Computed values

B diffusion along the Σ19 (116)[1-10] symmetric tilt grain boundary in bcc Mo by PBEsol (remark: the same calculation in r2SCAN missed its lab check; may depend on the cell's width) → activation energy for migration of interstitial B along [33-1] 3.21 eV